DFT results

Crystal, Symmetry, System, Theory, Result
Al2GaIn2As5, Cm, "neutral point defect Ga_In (site 2 of 2), 30 atoms/cell", GGA-PBEsol, average outward displacement of the defect's nearest neighbors -0.137 Å; maximum atomic displacement in the host lattice 0.155 Å
GaAlO3, R3c, -, MACE-MPA-0 (machine-learned potential), E_form -2.6 eV per atom